- bare W(110), reaction HfCp(OMe)3 → Hf(C5H5)(OMe)2* + OMe* (HfCp(OMe)3 = (cyclopentadienyl)trimethoxohafnium) at a full inhibitor layer of aniline (bound by aniline → C6H6N* + ½ H2; 2.7 per nm²), 1.48 nm² cell, gas at 10 Pa: transition-state theory on r2SCAN+rVV10 (remark: not checked against measurements; from a constrained structure, not a true saddle; the final products' energy is unknown; with estimated vibrations) log10 of the net rate per site in s⁻¹, ignoring competing reactions (150 °C) -32.4, log10 of the net rate per site in s⁻¹, ignoring competing reactions (250 °C) -27.4, log10 of the net rate per site in s⁻¹, ignoring competing reactions (350 °C) -24.0